First-principles data

sodium cerium manganese selenide (Na3CeMn2Se6) (C2/m, no. 12) by hybrid DFT (HSE06) -> theoretical VBM–CBM gap 0.00 eV
calcium gold antimonide (CaAuSb) (P6_3/mmc, no. 194) by hybrid DFT (HSE06) -> theoretical VBM–CBM gap 0.00 eV
CuZnF6 (R-3) by hybrid DFT (HSE06) -> theoretical VBM–CBM gap 0.00 eV
barium yttrium zinc oxide (Ba5Y8Zn4O21) (I4/m, no. 87) by DFT (r2SCAN) -> theoretical VBM–CBM gap 3.86 eV
lanthanum yttrium bismuth arsenide (LaYBiAs) (R3m, no. 160) by hybrid DFT (HSE06) -> theoretical VBM–CBM gap 0.00 eV
lanthanum aluminum oxide (La4Al2O9) (P2_1/c, no. 14) by DFT (r2SCAN) -> theoretical VBM–CBM gap 4.75 eV
magnesium manganese vanadium fluoride (MgMnVF6) (P4_2nm, no. 102) by hybrid DFT (HSE06) -> theoretical VBM–CBM gap 3.40 eV
BaSr2Te3 (Immm) by hybrid DFT (HSE06) -> theoretical VBM–CBM gap 2.37 eV
Cr1 H3 O3 (R-3, no. 148) by hybrid DFT (HSE06) -> theoretical VBM–CBM gap 4.40 eV; vs lab value: Cr1 H3 O3 (phase not stated): optical gap = 2.45 eV (passive film on Cr, low potentials, composition inferred, photocurrent spectroscopy)
lithium protactinium neptunium sulfide (Li3PaNp3S8) (R-3m, no. 166) by hybrid DFT (HSE06) -> theoretical VBM–CBM gap 1.48 eV
CsHoHgTe3 (Cmcm) by r2SCAN+rVV10 (remark: 4f levels left out) -> theoretical VBM–CBM gap 1.29 eV
Ba2 O1 Se1 (Cmc2_1, no. 36) by hybrid DFT (HSE06) -> theoretical VBM–CBM gap 2.98 eV
Ba5 Br5 P1 (C2/m, no. 12) by hybrid DFT (HSE06) -> theoretical VBM–CBM gap 0.00 eV
MoZnGa2 (I4/mmm) by DFT (r2SCAN) -> theoretical VBM–CBM gap 0.00 eV
strontium indium hafnium oxide (Sr2InHfO6) (P2_1/c, no. 14) by hybrid DFT (HSE06) -> theoretical VBM–CBM gap 0.00 eV
F1 In3 O4 (Cc, no. 9) by hybrid DFT (HSE06) -> theoretical VBM–CBM gap 2.71 eV
CsSbO3 (R-3) by r2SCAN+rVV10 -> theoretical VBM–CBM gap 3.34 eV
rubidium vanadium bromide (Rb2VBr6) (Immm, no. 71) by hybrid DFT (HSE06) -> theoretical VBM–CBM gap 1.48 eV
nickel rhodium selenide (Ni5RhSe8) (F-43m, no. 216) by DFT (r2SCAN) -> theoretical VBM–CBM gap 0.00 eV
rubidium uranium plutonium selenide (Rb2UPuSe6) (Fm-3m, no. 225) by hybrid DFT (HSE06) -> theoretical VBM–CBM gap 0.00 eV
Cu2O(SeO4) (C2/c) by hybrid DFT (HSE06) -> theoretical VBM–CBM gap 3.21 eV
Sc2 Se1 Te1 (P6_3/mmc, no. 194) by DFT (r2SCAN) -> theoretical VBM–CBM gap 0.00 eV
ScMnPd6 (P4/mmm) by DFT (r2SCAN) -> theoretical VBM–CBM gap 0.00 eV
cesium strontium uranium oxide (Cs2SrU2O7) (I4/mmm, no. 139) by hybrid DFT (HSE06) -> theoretical VBM–CBM gap 3.75 eV
F6 P1 Tl1 (R-3, no. 148) by hybrid DFT (HSE06) -> theoretical VBM–CBM gap 7.36 eV
radium ytterbium tin oxide (Ra2YbSnO6) (Fm-3m, no. 225) by DFT (r2SCAN) -> theoretical VBM–CBM gap 0.00 eV
potassium iron iridium phosphide (KFeIrP2) (I-4m2, no. 119) by DFT (r2SCAN) -> theoretical VBM–CBM gap 0.00 eV
O2 Sb1 Sr1 Te1 (Cmcm, no. 63) by hybrid DFT (HSE06) -> theoretical VBM–CBM gap 0.45 eV
zirconium titanium silicide (ZrTi3Si4) (Pm, no. 6) by hybrid DFT (HSE06) -> theoretical VBM–CBM gap 0.00 eV
indium aluminum antimonide (In7AlSb8) (F-43m, no. 216) by GW (G₀W₀@r2SCAN) -> theoretical VBM–CBM gap 0.53 eV
intermetallic VFePt6 (P4/mmm, no. 123) by DFT (r2SCAN) -> theoretical VBM–CBM gap 0.00 eV
potassium protactinium nitride (KPaN2) (R-3m, no. 166) by hybrid DFT (HSE06) -> theoretical VBM–CBM gap 3.34 eV